{"compound": "MgCu4Sn", "space_group": "F-43m, #216", "method": "HISS+SOC", "atomic volume [Å3/atom]": 14.6}
{"compound": "silica", "space_group": "I-42d, #122", "system": "+2% uniaxial strain along [110]", "method": "PBEsol", "computed energy gap [eV]": 5.75, "experiment": "unstrained SiO2 (phase not stated): band gap = 9.0 eV (indirect)"}
{"compound": "K2MgGeSe4", "space_group": "I-42m, #121", "system": "+1.2% biaxial strain in the (110) plane", "method": "r2SCAN", "atomic volume [Å3/atom]": 27.6}
{"compound": "RhCuAl", "space_group": "P-3m1, #164", "method": "SevenNet-0 (machine-learned potential)", "atomic volume [Å3/atom]": 13.2}
{"compound": "Al4NP2As", "space_group": "Pmm2, #25", "method": "TM", "atomic volume [Å3/atom]": 17.6}
{"compound": "In2STe2", "space_group": "Cc, #9", "method": "r2SCAN", "εs": 12.4}
{"compound": "CdPb3Te4", "space_group": "Pmm2, #25", "method": "r2SCAN", "remark": "without LO-TO splitting", "highest optical phonon frequency at Γ [cm^-1]": 121}
{"compound": "Lu2AlSi2", "space_group": "Immm, #71", "method": "HSEsol", "computed energy gap [eV]": 0.00}
{"compound": "Al3N2P", "space_group": "P3m1, #156", "method": "r2SCAN", "atomic volume [Å3/atom]": 13.3}
{"compound": "RbNaZn2P2", "space_group": "P-3m1, #164", "method": "GW (G₀W₀@HSE06)", "computed energy gap [eV]": 1.85}
{"compound": "CsKBr2", "space_group": "R-3m", "method": "PBEsol", "minimum optical phonon frequency ω_min at the Γ point (imaginary modes negative) [cm^-1]": 60.54, "average high-frequency dielectric constant": 2.661, "n∞ (orientational average)": 1.631, "signed birefringence (nε − nω)": 0.009}
{"compound": "Li2PbGeS4", "space_group": "I-42m, #121", "system": "-1.2% uniaxial strain along [001]", "method": "PET-OMAD-S (machine-learned potential)", "energy relative to the unstrained structure [meV/atom]": 0.311, "uniaxial stress (tension positive) [GPa]": -0.404}